Calculations on rhombohedral Co19O32Zn5 in R3m with r²SCAN+U yield a mean atomic volume of 9.4 Å³ per atom.
With DFT-r2SCAN, we obtain for hexagonal NbSiTc in P-62m an electric field gradient Vzz at Nb of 6.67 ×10²¹ V/m², an electric field gradient asymmetry η at the niobium nucleus of 0.27, an abs(CQ) for Nb of 51.6 MHz, a maximum niobium nuclear quadrupole resonance (NQR) frequency of 8.55 MHz, an electric field gradient Vzz at Tc of 7.61 ×10²¹ V/m² and an electric field gradient asymmetry η at the technetium nucleus of 0.18.